According to r2SCAN+rVV10, N₂ on the clean rutile TiO₂(110) surface (adsorbed as the whole molecule, 0.87 per square nanometre) has a Bader net charge on the adsorbed molecule or its fragments of 0.01 e and a vacuum energy level shift on adsorption of -0.22 eV.

At the rev-vdW-DF2 level, CCHCHCHO adsorbed on Pt(111) shows a net adsorbate charge (Bader partitioning of the electron density) of -0.35 e, an adsorption-induced work function change at a coverage of one adsorbate per 1.29 nm² of -0.58 eV and a largest harmonic frequency of the adsorbed species of 3024 cm-1.

According to rev-vdW-DF2, SiCl4 adsorbed on Ni-terminated δ-Ni2Si(100) (axes b < a < c) precovered with 2.9 CH2CHCH2 per nm² (1.05 nm² cell) has a net adsorbate charge (Bader partitioning of the electron density) of -0.03 e, a change in work function due to adsorption of 0.02 eV and a largest harmonic frequency of the adsorbed species of 587 cm-1.

According to r2SCAN+rVV10, ZrCl₄ on clean RuO₂(110) (adsorbed as the whole molecule, 0.85 per square nanometre) (remark: partly dissociated, with a bond stretched by over 18%; the slab's magnetism is unchecked; the slab's magnetism is probably much exaggerated) has a Bader net charge on the adsorbed molecule or its fragments of 0.18 e, an adsorbate-induced work function change of 1.20 eV and a modulus of the adsorbate's Hirshfeld-projected spin magnetic moment of 0.09 μB.

According to r2SCAN+rVV10, OH on clean Re(0001) (adsorbed as the whole molecule, 0.95 per square nanometre) has a Bader net charge on the adsorbed molecule or its fragments of -0.60 e, an adsorbate-induced work function change of -0.49 eV and a modulus of the adsorbate's Hirshfeld-projected spin magnetic moment of 0.00 μB.

According to r2SCAN+rVV10, RuCp2 adsorbed on GaN(0001), with three Cl for every four top Ga atoms (adsorbed as the whole molecule, 0.95 per square nanometre) (remark: the gap nearly closes, so it's sensitive to the cell and method; the slab has an unscreened polarization field) has a Bader net charge on the adsorbed molecule or its fragments of 0.02 e and a vacuum energy level shift on adsorption of -0.20 eV.

According to rev-vdW-DF2, CHCHCH on Si-terminated NiSi₂(111) with 15.6 preadsorbed Si atoms per nm² (simulation cell of 1.15 nm² in the surface plane) (remark: the surface itself rearranges; the layer rearranges into a lower form than its reference) has a net adsorbate charge (Bader partitioning of the electron density) of -1.82 e, a change in work function due to adsorption of -0.57 eV and a largest harmonic frequency of the adsorbed species of 3071 cm-1.

At the rev-vdW-DF2 level, NbCl₅* on NbSi₂(10-12) (Si-terminated) with 9.8 H per nm² pre-adsorbed (simulation cell of 1.53 nm² in the surface plane) (remark: the surface itself rearranges; the layer rearranges into a higher form than its reference, and a lower one may exist) shows a net adsorbate charge (Bader partitioning of the electron density) of -1.32 e, a change in work function due to adsorption of 0.77 eV and a largest harmonic frequency of the adsorbed species of 347 cm-1.

At the r2SCAN+rVV10 level, SiMe3(NMe2) adsorbed on Ge(110), with one H on each top Ge atom (adsorbed as the whole molecule, 0.74 per square nanometre) shows a Bader net charge on the adsorbed molecule or its fragments of 0.00 e and a vacuum energy level shift on adsorption of -0.17 eV.

According to rev-vdW-DF2, CH3C(CH2)N adsorbed on Al/Cu-terminated η2-CuAl(001) (axes b < c < a) has a net adsorbate charge (Bader partitioning of the electron density) of -1.61 e, an adsorption-induced work function change at a coverage of one adsorbate per 1.23 nm² of -0.22 eV and a largest harmonic frequency of the adsorbed species of 3037 cm-1.

At the rev-vdW-DF2 level, Ru(cod)(CO)3 adsorbed on Ru(0001) precovered with 7.5 NH per nm² (1.59 nm² cell, cod: 1,5-cyclooctadiene) (remark: it may split as it lands; the layer has a lower arrangement that the search missed) shows a net adsorbate charge (Bader partitioning of the electron density) of -1.59 e, a change in work function due to adsorption of 0.21 eV and a largest harmonic frequency of the adsorbed species of 3054 cm-1.

According to r2SCAN+rVV10, iPrOH adsorbed on aminated monoclinic HfO2(001), with 3.8 bridging NH2 and 3.8 bridging OH per nm² (coverage 0.95 per nm², intact) (remark: the surface is metastable, as it has a lower form) has a Bader net charge on the adsorbed molecule or its fragments of 0.01 e and a vacuum energy level shift on adsorption of -0.60 eV.

According to rev-vdW-DF2, Ni(CH3CH(CH2)CH3)Cl adsorbed on Al-terminated NiAl(100) has a net adsorbate charge (Bader partitioning of the electron density) of -2.58 e, an adsorption-induced work function change at a coverage of one adsorbate per 1.0 nm² of -0.14 eV and a largest harmonic frequency of the adsorbed species of 3001 cm-1.

At the rev-vdW-DF2 level, RuH(PF₃)₄/RuAl(110) with mixed Al/Ru termination shows a net adsorbate charge (Bader partitioning of the electron density) of -1.29 e, an adsorption-induced work function change at a coverage of one adsorbate per 1.77 nm² of 0.52 eV and a largest harmonic frequency of the adsorbed species of 1061 cm-1.

At the r2SCAN+rVV10 level, BF₃ on bare h-La₂O₃(0001) (adsorbed as the whole molecule, 0.83 per square nanometre) shows a Bader net charge on the adsorbed molecule or its fragments of -0.07 e and a vacuum energy level shift on adsorption of 0.80 eV.

At the rev-vdW-DF2 level, Ni(CH3)Cl adsorbed on Ni(111) shows a net adsorbate charge (Bader partitioning of the electron density) of -0.35 e, an adsorption-induced work function change at a coverage of one adsorbate per 0.85 nm² of -0.33 eV and a largest harmonic frequency of the adsorbed species of 3002 cm-1.

According to rev-vdW-DF2, Ni(CO)₃ adsorbed on the (10-11) facet of Ni₂Al₃ with Al as the terminating layer (remark: a bond is so stretched that an adsorbate may be little more than its pieces; some starts fell apart, so it may be short-lived) has a net adsorbate charge (Bader partitioning of the electron density) of -3.63 e, an adsorption-induced work function change at a coverage of one adsorbate per 1.21 nm² of 0.49 eV and a largest harmonic frequency of the adsorbed species of 1991 cm-1.

At the rev-vdW-DF2 level, SiH₃SiH₂SiH₂ on Si-terminated TaSi₂(10-12) with 11.8 preadsorbed Si atoms per nm² (simulation cell of 1.53 nm² in the surface plane) shows a net adsorbate charge (Bader partitioning of the electron density) of 0.12 e, a change in work function due to adsorption of -0.24 eV and a largest harmonic frequency of the adsorbed species of 2153 cm-1.

According to rev-vdW-DF2, CH₂ adsorbed on Mo(110) with a precoverage of 2.7 CH₂CHCH₂ nm⁻² (simulation cell of 1.12 nm² in the surface plane) has a net adsorbate charge (Bader partitioning of the electron density) of -0.83 e, a change in work function due to adsorption of -0.08 eV and a largest harmonic frequency of the adsorbed species of 2950 cm-1.

At the rev-vdW-DF2 level, SiH3SiHSiH3 adsorbed on Si-terminated MnP-type RhSi(011) (axes b < a < c) precovered with 4.4 CH2CHCH2 per nm² (simulation cell of 1.58 nm² in the surface plane) (remark: the layer rearranges into a higher form than its reference, and a lower one may exist; a pose with a barely broken bond is lower; an adsorbed state may be short-lived) shows a net adsorbate charge (Bader partitioning of the electron density) of 0.26 e, a change in work function due to adsorption of -0.12 eV and a largest harmonic frequency of the adsorbed species of 2140 cm-1.

At the rev-vdW-DF2 level, NH₂ adsorbed on Ir(111) with a precoverage of 2.9 CH₂CHCH₂ nm⁻² (simulation cell of 1.03 nm² in the surface plane) shows a net adsorbate charge (Bader partitioning of the electron density) of -0.25 e, a change in work function due to adsorption of -0.22 eV and a largest harmonic frequency of the adsorbed species of 3416 cm-1.

At the rev-vdW-DF2 level, SiH₃SiH₂* on Ni/Si-terminated NiSi(111) bearing 1.9 pre-adsorbed N,N′-dimethylacetamidinate (Me-amd) ligands per nm² (1.54 nm² cell, Me-amd: N,N'-dimethylacetamidinate) (remark: the layer rearranges into a higher form than its reference, and a lower one may exist; the search may have missed a lower arrangement of the layer) shows a net adsorbate charge (Bader partitioning of the electron density) of -0.19 e, a change in work function due to adsorption of -0.25 eV and a largest harmonic frequency of the adsorbed species of 2147 cm-1.

At the r2SCAN+rVV10 level, OH adsorbed on amorphous Si₃N₄ with 4.3 F and 4.3 NH per nm² (adsorbed as the whole molecule, 0.86 per square nanometre) (remark: one small patch, and a learned potential made the glass; the surface is metastable, as it has a lower form; a bond of the surface opens) shows a Bader net charge on the adsorbed molecule or its fragments of -0.82 e, a vacuum energy level shift on adsorption of 0.00 eV and a modulus of the adsorbate's Hirshfeld-projected spin magnetic moment of 0.00 μB.

At the rev-vdW-DF2 level, cyclo[C(CH₂CH₃)(SiH)CHCHCHCH]* on Co/Si-terminated CoSi₂(110) shows a net adsorbate charge (Bader partitioning of the electron density) of -0.86 e, an adsorption-induced work function change at a coverage of one adsorbate per 1.21 nm² of -0.61 eV and a largest harmonic frequency of the adsorbed species of 3086 cm-1.